{"compound": "anatase TiO2 supercell of 16 formula units with 2 Ga and 1 Mo substituting for Ti", "system": "most stable of the configurations tested, unstressed P-4m2 structure, axes as in ideal anatase with a ≤ b", "method": "PBEsol on r2SCAN+rVV10 geometries", "remark": "not checked against measurements", "mean Z*_aa(Mo) [e]": 6.67, "average Born dynamical charge of Mo along b [e]": 6.67, "Born effective charge along c averaged over all Mo ions [e]": 7.14, "mean Z*_aa(O) [e]": -3.07, "average Born dynamical charge of O along b [e]": -3.07, "Born effective charge along c averaged over all O ions [e]": -2.71}